an isolated pair of neutral S and Ag atoms, lowest electronic state found, relative to the separate atoms
functional: scalar-relativistic CCSD(T)
remark: not checked against measurements
interatomic potential at 0.6 Å: 794.5 eV
interatomic potential at 0.7 Å: 484.0 eV
interatomic potential at 0.8 Å: 290.4 eV
interatomic potential at 0.9 Å: 173.8 eV
interatomic potential at 1 Å: 106.1 eV
interatomic potential at 1.1 Å: 66.20 eV

isolated neutral Se–Au atom pair, lowest electronic state found, relative to the separated-atom limit
functional: scalar-relativistic CCSD(T)
remark: not checked against measurements
interatomic potential at 0.5 Å: 3189.8 eV
interatomic potential at 0.6 Å: 1679.0 eV
interatomic potential at 0.7 Å: 956.2 eV
interatomic potential at 0.8 Å: 576.5 eV
interatomic potential at 0.9 Å: 355.6 eV
interatomic potential at 1 Å: 220.7 eV

an isolated pair of neutral Be and V atoms, lowest electronic state found, relative to the separate atoms
functional: scalar-relativistic ωB97M-V
remark: not checked against measurements
interatomic potential at 1.3 Å: 6.088 eV
interatomic potential at 1.4 Å: 4.370 eV
interatomic potential at 1.5 Å: 3.039 eV
interatomic potential at 1.6 Å: 1.933 eV
interatomic potential at 1.8 Å: 0.625 eV
interatomic potential at 2 Å: -0.205 eV

isolated neutral Ag–Ba atom pair, lowest electronic state found, relative to the separated-atom limit
functional: scalar-relativistic ωB97M-V
remark: not checked against measurements
interatomic potential at 2.4 Å: 0.142 eV
interatomic potential at 2.6 Å: -0.622 eV

isolated neutral O–Hg atom pair, lowest electronic state found, relative to the separated-atom limit
functional: scalar-relativistic r2SCAN
remark: not checked against measurements
interatomic potential at 1.1 Å: 40.77 eV
interatomic potential at 1.2 Å: 23.84 eV
interatomic potential at 1.3 Å: 13.39 eV
interatomic potential at 1.4 Å: 7.078 eV
interatomic potential at 1.5 Å: 3.374 eV
interatomic potential at 1.6 Å: 1.305 eV

isolated neutral C–Y atom pair, lowest electronic state found, relative to the separated-atom limit
functional: scalar-relativistic MP2
remark: not checked against measurements
interatomic potential at 1.5 Å: -0.628 eV
interatomic potential at 1.6 Å: -2.091 eV

isolated neutral Ca–Rh atom pair, lowest electronic state found, relative to the separated-atom limit
functional: scalar-relativistic LDA
remark: not checked against measurements
interatomic potential at 1.2 Å: 37.03 eV
interatomic potential at 1.3 Å: 20.58 eV
interatomic potential at 1.4 Å: 10.18 eV
interatomic potential at 1.5 Å: 3.752 eV
interatomic potential at 1.6 Å: -0.071 eV
interatomic potential at 1.8 Å: -3.350 eV

isolated neutral Pt–Bi atom pair, lowest electronic state found, relative to the separated-atom limit
functional: scalar-relativistic Hartree-Fock
remark: not checked against measurements
interatomic potential at 1 Å: 404.7 eV
interatomic potential at 1.1 Å: 261.4 eV

an isolated pair of neutral Tc and In atoms, lowest electronic state found, relative to the separate atoms
functional: scalar-relativistic Hartree-Fock
remark: not checked against measurements
interatomic potential at 0.8 Å: 594.7 eV
interatomic potential at 0.9 Å: 364.8 eV
interatomic potential at 1 Å: 234.4 eV
interatomic potential at 1.1 Å: 156.1 eV
interatomic potential at 1.2 Å: 105.9 eV
interatomic potential at 1.3 Å: 72.36 eV

an isolated pair of neutral Cs and Hf atoms, lowest electronic state found, relative to the separate atoms
functional: scalar-relativistic ωB97M-V
remark: not checked against measurements; lacks spin-orbit coupling, which matters here
interatomic potential at 1.2 Å: 139.5 eV
interatomic potential at 1.3 Å: 96.20 eV
interatomic potential at 1.4 Å: 66.34 eV
interatomic potential at 1.5 Å: 45.92 eV
interatomic potential at 1.6 Å: 32.09 eV
interatomic potential at 1.8 Å: 15.59 eV

an isolated pair of neutral H and Rh atoms, lowest electronic state found, relative to the separate atoms
functional: scalar-relativistic Hartree-Fock
remark: not checked against measurements
interatomic potential at 0.05 Å: 8507.1 eV
interatomic potential at 0.07 Å: 5318.6 eV
interatomic potential at 0.1 Å: 3102.9 eV
interatomic potential at 0.125 Å: 2146.5 eV
interatomic potential at 0.15 Å: 1556.8 eV
interatomic potential at 0.2 Å: 912.8 eV

isolated neutral Ca–Br atom pair, lowest electronic state found, relative to the separated-atom limit
functional: scalar-relativistic PBE0
remark: not checked against measurements
interatomic potential at 0.25 Å: 7672.4 eV
interatomic potential at 0.3 Å: 5000.6 eV
interatomic potential at 0.35 Å: 3455.1 eV
interatomic potential at 0.4 Å: 2483.2 eV
interatomic potential at 0.45 Å: 1763.5 eV
interatomic potential at 0.5 Å: 1271.6 eV

an isolated pair of neutral Kr and Ru atoms, lowest electronic state found, relative to the separate atoms
functional: scalar-relativistic LDA
remark: not checked against measurements
interatomic potential at 2.4 Å: -0.030 eV
interatomic potential at 2.6 Å: -0.044 eV
interatomic potential at 2.8 Å: -0.133 eV
interatomic potential at 3 Å: -0.149 eV
interatomic potential at 3.25 Å: -0.133 eV

an isolated pair of neutral B and Mg atoms, lowest electronic state found, relative to the separate atoms
functional: scalar-relativistic PBE0
remark: not checked against measurements
interatomic potential at 0.7 Å: 69.76 eV
interatomic potential at 0.8 Å: 45.73 eV
interatomic potential at 0.9 Å: 31.69 eV
interatomic potential at 1 Å: 22.80 eV
interatomic potential at 1.1 Å: 16.63 eV
interatomic potential at 1.2 Å: 12.01 eV

isolated neutral Kr–Bi atom pair, lowest electronic state found, relative to the separated-atom limit
functional: scalar-relativistic MP2
remark: not checked against measurements
interatomic potential at 1 Å: 281.6 eV

isolated neutral Mg–Ba atom pair, lowest electronic state found, relative to the separated-atom limit
functional: scalar-relativistic LDA
remark: not checked against measurements
interatomic potential at 0.2 Å: 11511.5 eV
interatomic potential at 0.25 Å: 7104.2 eV
interatomic potential at 0.3 Å: 4726.3 eV
interatomic potential at 0.35 Å: 3259.5 eV
interatomic potential at 0.4 Å: 2291.7 eV
interatomic potential at 0.45 Å: 1656.6 eV

an isolated pair of neutral Te and Pb atoms, lowest electronic state found, relative to the separate atoms
functional: scalar-relativistic PBE0
remark: not checked against measurements
interatomic potential at 0.9 Å: 589.1 eV
interatomic potential at 1 Å: 373.4 eV
interatomic potential at 1.1 Å: 238.5 eV

isolated neutral P–Sc atom pair, lowest electronic state found, relative to the separated-atom limit
functional: scalar-relativistic LDA
remark: not checked against measurements
interatomic potential at 0.45 Å: 955.7 eV
interatomic potential at 0.5 Å: 713.7 eV
interatomic potential at 0.6 Å: 429.5 eV
interatomic potential at 0.7 Å: 279.5 eV
interatomic potential at 0.8 Å: 184.3 eV
interatomic potential at 0.9 Å: 116.0 eV

isolated neutral Sr–Ba atom pair, lowest electronic state found, relative to the separated-atom limit
functional: scalar-relativistic LDA
remark: not checked against measurements
interatomic potential at 0.8 Å: 616.5 eV
interatomic potential at 0.9 Å: 398.7 eV
interatomic potential at 1 Å: 269.6 eV
interatomic potential at 1.1 Å: 186.7 eV
interatomic potential at 1.2 Å: 130.4 eV
interatomic potential at 1.3 Å: 92.59 eV

an isolated pair of neutral Kr and Ag atoms, lowest electronic state found, relative to the separate atoms
functional: scalar-relativistic r2SCAN
remark: not checked against measurements
interatomic potential at 2.2 Å: 1.339 eV
interatomic potential at 2.4 Å: 0.595 eV
interatomic potential at 2.6 Å: 0.255 eV
interatomic potential at 2.8 Å: 0.098 eV
interatomic potential at 3 Å: 0.025 eV

isolated neutral Zn–W atom pair, lowest electronic state found, relative to the separated-atom limit
functional: scalar-relativistic CCSD(T)
remark: not checked against measurements; lacks spin-orbit coupling, which matters here; less sure, as one determinant describes the pair poorly
interatomic potential at 1.6 Å: 12.54 eV

an isolated pair of neutral Li and Na atoms, lowest electronic state found, relative to the separate atoms
functional: scalar-relativistic ωB97M-V
remark: not checked against measurements
interatomic potential at 0.05 Å: 6910.2 eV
interatomic potential at 0.07 Å: 4445.4 eV
interatomic potential at 0.1 Å: 2685.1 eV
interatomic potential at 0.125 Å: 1902.5 eV
interatomic potential at 0.15 Å: 1403.8 eV
interatomic potential at 0.2 Å: 829.9 eV

isolated neutral Nb–La atom pair, lowest electronic state found, relative to the separated-atom limit
functional: scalar-relativistic ωB97M-V
remark: not checked against measurements
interatomic potential at 1.4 Å: 44.30 eV
interatomic potential at 1.5 Å: 26.74 eV
interatomic potential at 1.6 Å: 15.26 eV
interatomic potential at 1.8 Å: 3.033 eV
interatomic potential at 2 Å: -1.480 eV
interatomic potential at 2.2 Å: -2.622 eV

isolated neutral Mg–Si atom pair, lowest electronic state found, relative to the separated-atom limit
functional: scalar-relativistic ωB97M-V
remark: not checked against measurements
interatomic potential at 0.1 Å: 12416.8 eV
interatomic potential at 0.125 Å: 8719.6 eV
interatomic potential at 0.15 Å: 6436.7 eV
interatomic potential at 0.2 Å: 3808.2 eV
interatomic potential at 0.25 Å: 2400.6 eV
interatomic potential at 0.3 Å: 1593.7 eV

an isolated pair of neutral Pd and In atoms, lowest electronic state found, relative to the separate atoms
functional: scalar-relativistic Hartree-Fock
remark: not checked against measurements
interatomic potential at 1.4 Å: 47.32 eV
interatomic potential at 1.5 Å: 30.31 eV
interatomic potential at 1.6 Å: 19.16 eV
interatomic potential at 1.8 Å: 7.195 eV
interatomic potential at 2 Å: 2.174 eV
interatomic potential at 2.2 Å: 0.159 eV

isolated neutral Co–Ta atom pair, lowest electronic state found, relative to the separated-atom limit
functional: scalar-relativistic CCSD(T)
remark: not checked against measurements; lacks spin-orbit coupling, which matters here; less sure, as one determinant describes the pair poorly
interatomic potential at 1.8 Å: -1.223 eV
interatomic potential at 2 Å: -1.673 eV

an isolated pair of neutral Xe and Ta atoms, lowest electronic state found, relative to the separate atoms
functional: scalar-relativistic r2SCAN
remark: not checked against measurements
interatomic potential at 0.9 Å: 486.3 eV
interatomic potential at 1 Å: 314.5 eV
interatomic potential at 1.1 Å: 207.6 eV

isolated neutral F–Na atom pair, lowest electronic state found, relative to the separated-atom limit
functional: scalar-relativistic CCSD(T)
remark: not checked against measurements
interatomic potential at 1.5 Å: -2.627 eV

an isolated pair of neutral Ba and Lu atoms, lowest electronic state found, relative to the separate atoms
functional: scalar-relativistic MP2
remark: not checked against measurements
interatomic potential at 1.2 Å: 131.1 eV
interatomic potential at 1.3 Å: 88.73 eV
interatomic potential at 1.4 Å: 60.26 eV
interatomic potential at 1.5 Å: 41.32 eV
interatomic potential at 1.6 Å: 28.61 eV
interatomic potential at 1.8 Å: 13.81 eV

an isolated pair of neutral P and Os atoms, lowest electronic state found, relative to the separate atoms
functional: scalar-relativistic LDA
remark: not checked against measurements
interatomic potential at 0.6 Å: 871.9 eV
interatomic potential at 0.7 Å: 512.9 eV
interatomic potential at 0.8 Å: 312.2 eV

isolated neutral Li–Re atom pair, lowest electronic state found, relative to the separated-atom limit
functional: scalar-relativistic CCSD(T)
remark: not checked against measurements; lacks spin-orbit coupling, which matters here
interatomic potential at 0.7 Å: 122.6 eV
interatomic potential at 0.8 Å: 74.97 eV
interatomic potential at 0.9 Å: 46.41 eV
interatomic potential at 1 Å: 29.02 eV
interatomic potential at 1.1 Å: 18.50 eV
interatomic potential at 1.2 Å: 12.19 eV

isolated neutral Be–Pd atom pair, lowest electronic state found, relative to the separated-atom limit
functional: scalar-relativistic CCSD(T)
remark: not checked against measurements
interatomic potential at 0.4 Å: 741.0 eV
interatomic potential at 0.45 Å: 533.5 eV
interatomic potential at 0.5 Å: 394.4 eV
interatomic potential at 0.6 Å: 228.5 eV
interatomic potential at 0.7 Å: 137.2 eV
interatomic potential at 0.8 Å: 82.87 eV